DFT results

Within MACE-MPA-0 (machine-learned potential), Li2InBiCl6 (R-3) is found to have a bulk modulus of 15 GPa.

Within DFT (PBEsol), MgCaRb2Sb2 (P-4m2, tetragonal) is found to have a bulk modulus of 21 GPa.

WC-type molybdenum monocarbide was studied in DFT (r2SCAN), where its bulk modulus equals 363 GPa.

SnMoS2Se2 (C2/m, monoclinic) (with the lattice vectors of HfSnS2Se2) was studied in rVV10, where its bulk modulus equals 20 GPa.

Pd8PtLa3 (R-3m, rhombohedral) was studied in DFT (r2SCAN), where its bulk modulus equals 129 GPa.

Within CHGNet 0.3.0+D3(BJ) (machine-learned potential), xenon (Fm-3m, cubic) (under 4 GPa pressure) is found to have a bulk modulus of 39 GPa. Experimentally, Xe (solid, Fm-3m) has a bulk modulus of 3.65 GPa (0 K, from data up to 2 GPa, piston displacement).

Ta3Ti (Fm-3m, cubic) was studied in DFT-LDA, where its bulk modulus equals 192 GPa.

Within PET-OMat-S (machine-learned potential), GaNi2PtSc4 (R-3m, rhombohedral) is found to have a bulk modulus of 106 GPa.

Within DFT (r2SCAN), ZrTi2S (Cmcm) is found to have a bulk modulus of 145 GPa.

Within SevenNet-l3i5 (machine-learned potential), TiCdTeO6 (P-31m, trigonal) is found to have a bulk modulus of 59 GPa.

Within DFT (PBEsol), Al2Ga3Hf3 (Pmmm, orthorhombic) is found to have a bulk modulus of 113 GPa.

Within hybrid DFT (HSE06), Cr2As (Fm-3m, cubic) (remark: not the ground state; doubtful) is found to have a bulk modulus of 73 GPa.

Within PET-OMAD-S (machine-learned potential), TaTi5 (P-62m, hexagonal) is found to have a bulk modulus of 124 GPa.

FeNi2 (P-3m1) was studied in EAM (force field), where its bulk modulus equals 155 GPa.

Within HSE06+D3(BJ), Te2SbAsCl2 (Cm, monoclinic) is found to have a bulk modulus of 30 GPa.

NbBaO3 (Pm-3m, cubic) (under 12 GPa pressure) was studied in DFT (r2SCAN), where its bulk modulus equals 237 GPa.

Within SevenNet-0 (machine-learned potential), Co2PtSc (P4/mmm, tetragonal) (remark: doubtful: it relaxed to a cell whose proportions differ from the given one's by over 8%) is found to have a bulk modulus of 146 GPa.

ordered Hf0.5Ti0.5PdGe2 (P4mm, tetragonal) (with the lattice vectors of HfTiNi2Ge4) was studied in MACE-MPA-0 (machine-learned potential), where its bulk modulus equals 188 GPa.

Within PET-OMat-S (machine-learned potential), NiPdFeMn (Pmmm, orthorhombic) is found to have a bulk modulus of 91 GPa.

Within PET-OMat-S (machine-learned potential), Ni3Rh2Fe3Mn2 (P4/mmm, tetragonal) is found to have a bulk modulus of 96 GPa.

Within EAM (force field), Ag2Pt5Zr (I4/mmm, tetragonal) is found to have a bulk modulus of 158 GPa.

Pt5Mo3 (Cmmm, orthorhombic) was studied in MEAM (force field) (remark: doubtful: it relaxed to a cell whose proportions differ from the given one's by over 8%), where its bulk modulus equals 259 GPa.

Within MACE-MPA-0 (machine-learned potential), CdLi2GeS3Te (Cm, monoclinic) is found to have a bulk modulus of 31 GPa.

Within PET-OMAD-S (machine-learned potential), InAg7 (Fmmm, orthorhombic) is found to have a bulk modulus of 106 GPa.

In2Fe3Si4 (Cmcm, orthorhombic) was studied in DFT (PBEsol), where its bulk modulus equals 159 GPa.

Cr2Fe (Cmcm) was studied in MEAM (force field), where its bulk modulus equals 192 GPa.

Within hybrid DFT (HSE06), Ga2Zn4La (Cmmm, orthorhombic) (under 5 GPa pressure) is found to have a bulk modulus of 95 GPa.

Within optPBE-vdW, C15 Ni2La (Fd-3m, cubic) is found to have a bulk modulus of 98 GPa.

IrGe (C2/m) was studied in DFT (PBEsol), where its bulk modulus equals 204 GPa.

Within DFT (r2SCAN), ordered Mg0.75Hg0.25Se (Pmm2, orthorhombic) (with the lattice vectors of Cd3HgSe4) is found to have a bulk modulus of 36 GPa.

ordered ZnS0.25Se0.5Te0.25 (Pmm2, orthorhombic) was studied in WC, where its bulk modulus equals 62 GPa.

AuLa3N3 (P4/mmm, tetragonal) was studied in DFT (r2SCAN), where its bulk modulus equals 126 GPa.